Crystal; Symmetry; Theory; Result
ordered Ta0.125Nb0.875; I4/mmm; r2SCAN; formation energy 0.0 eV per atom
NaLi2PuBr6; R3; r²SCAN+rVV10 shifted to the HSE06 gap; "refractive index at long wavelengths 1.75; electronic permittivity 3.07; refractive index at 589 nm 1.78; birefringence at long wavelengths 0.012; birefringence at 589 nm 0.013; Abbe number 42"
LaPt3Al2; Cmcm; r2SCAN; "plasma frequency 3.61 eV; rms Fermi velocity 4.27 ×10⁵ m/s; resistivity times mean free path 17.5 ×10⁻¹⁶ Ω m²; lowest plasma frequency 3.05 eV; highest plasma frequency 3.95 eV; resistivity times mean free path along best axis 15.1 ×10⁻¹⁶ Ω m²"
FeNi3; Imm2; r2SCAN; "interband ε2 (3 eV) 15; interband ε2 (5 eV) 5.2"